| crystal | symmetry | functional | remark | ΔH_f [eV/atom] |
|---|---|---|---|---|
| VKBr6 | F-43m | DFT-PBEsol | - | -1.05 |
| CdNaCsO2 | C2/m | r2SCAN+rVV10 | - | -1.35 |
| LaGe | Pnma | OFR2 | doubtful: it includes the strain energy of another functional's geometry | -0.91 |
| Ga2AlP3Ge3S3 | P31m | rVV10 | - | -0.43 |
| Li3POSe3 | Cm | MACE-MPA-0 (machine-learned potential) | - | -1.15 |
| InSrP | P3m1 | BLYP+D3 | - | -0.94 |
| MgIrZn | I4mm | DFT-HSE06 | doubtful: it includes the strain energy of another functional's geometry | -0.36 |
| Ni2CuLa2 | Immm | DFT-HSE06 | - | -0.26 |
| Cu6LiGe | P-6m2 | DFT-r2SCAN | - | -0.01 |
| PdMoZrHf | P4mm | TPSS | - | -0.43 |
| TiHfZn4 | F-43m | DFT-HSE06 | - | -0.26 |
| Ta2AlLaO8 | Cmmm | WC | - | -3.12 |
| Ag2Sb2SeS5 | Cm | MACE-MPA-0 (machine-learned potential) | - | -0.02 |
| CdSrF4 | I41/a | PBEsol+D3 | doubtful: it includes the strain energy of another functional's geometry | -3.06 |
| Sn2Pb3MgTe6 | C2/m | DFT-PBEsol | - | -0.41 |
| Ge4SSeTe2 | Pm | r2SCAN+rVV10 | - | -0.11 |